{"compound": "wurtz-stannite Ag2CdSiS4", "method": "r2SCAN-L", "site-averaged σ_iso(¹¹³Cd) [ppm]": 3322, "range of ¹¹³Cd NMR shieldings across sites [ppm]": 0}